First-principles data

revTPSS gives Si₂CGe in No. 156 a density of states within about 0.4 eV of the Fermi level of 0.216 states/eV per atom.
revPBE predicts that the (111) surface plane of bcc Fe in No. 229 (film thickness 11.3 Å) has a net moment of 2.26 μB/atom.
HSE06 gives ZrCrN2 in P-6m2 a largest spin moment on one atom of 2.732 μB.
PET-OMAD-S (machine-learned potential) predicts that SnZnPAs in No. 9 has an energy of formation of -0.16 eV/atom.
PET-OMat-S (machine-learned potential) gives La2Ni4SiGe3 in Amm2 a shear modulus (Hill average) of 44.35 GPa, a Young's modulus (Hill average) of 116.7 GPa, a highest zone-centre vibration of the computed cell of 321.3 cm⁻¹, an energy of mixing from LaNi2Ge2 and LaNi2Si2 in the I4/mmm structure of -3.290 meV/atom, a Poisson's ratio (Hill average) of 0.316 and a longitudinal speed of sound in a polycrystal of 4.745 km/s.
LDA gives Cu₂TeSe in No. 156 a density of states within about 0.4 eV of the Fermi level of 0.335 states/eV per atom.
PBEsol gives a (11-20)-oriented slab of NbSiC₂ (ca. 8 Å thick, outermost niobium exchanged for tungsten) a work function of 4.70 eV.
PBEsol predicts that neutral V_Co in C15 Co₂Ti (supercell of 24 atoms) has a density of states within about 0.4 eV of the Fermi level of 1.405 states/eV per atom, a spin polarisation near the Fermi level of -18.48 %, a net spin moment of the cell of 6.845 μB and a largest spin moment on one atom of 0.693 μB.